amorphous indium gallium oxide with an atomic In:Ga ratio of 1:5, O atom (neighbours Ga at 1.84 Å (which has 4 O), Ga at 1.84 Å (4 O), In at 2.26 Å (6 O)), defect-free, quenched sample 3, 1 eV broadening, energy scale calibrated to ZnO's measured peak / r2SCAN with a full core hole (remark: such values missed their lab check; a learned potential made the glass) / O K-edge onset energy (σ = 0.25 Mb) 532.54 eV / O K-edge XAS centroid (528–548 eV) 538.35 eV / O K-edge XANES peak energy (peak 1 of 2) 534.4 eV / energy of the 2nd of 2 maxima in the oxygen K-edge X-ray absorption spectrum 539.3 eV
amorphous form of Ga₂O₃, O atom (neighbours Ga at 1.84 Å (which has 4 O), Ga at 1.84 Å (4 O), Ga at 1.90 Å (4 O)), defect-free, quenched sample 6, rearranged to a lower form, 1 eV broadening, energy scale calibrated to ZnO's measured peak / r2SCAN with a full core hole (remark: such values missed their lab check; a learned potential made the glass) / O K-edge onset energy (σ = 0.25 Mb) 533.41 eV / O K-edge XAS centroid (528–548 eV) 538.90 eV / O K-edge XAS peak position (only peak) 537.2 eV
amorphous In-Ga-Zn oxide (In:Ga:Zn = 1:4:1), O atom (neighbours Ga at 1.83 Å (which has 4 O), Ga at 1.87 Å (5 O), Ga at 2.26 Å (6 O)), defect-free, quenched sample 8, 1 eV broadening, energy scale calibrated to ZnO's measured peak / LAK with a full core hole on r2SCAN geometries (remark: such values missed their lab check; a learned potential made the glass) / O K-edge onset energy (σ = 0.25 Mb) 532.04 eV / O K-edge XAS centroid (528–548 eV) 538.39 eV / O K-edge XANES peak energy (peak 1 of 3) 534.9 eV / energy of the 2nd of 3 maxima in the oxygen K-edge X-ray absorption spectrum 540.0 eV / energy position of peak 3 of 3 in the O K-edge absorption spectrum 545.5 eV
amorphous 5:1:6 indium-gallium-zinc oxide, O atom (neighbours Zn at 2.04 Å (which has 4 O), In at 2.11 Å (6 O), In at 2.30 Å (6 O), In at 2.36 Å (6 O)), defect-free, quenched sample 7, 1 eV broadening, energy scale calibrated to ZnO's measured peak / LAK with a full core hole on r2SCAN geometries (remark: such values missed their lab check; a learned potential made the glass) / O K-edge onset energy (σ = 0.25 Mb) 531.29 eV / O K-edge XAS centroid (528–548 eV) 538.12 eV / O K-edge XANES peak energy (peak 1 of 2) 533.2 eV / energy of the 2nd of 2 maxima in the oxygen K-edge X-ray absorption spectrum 537.1 eV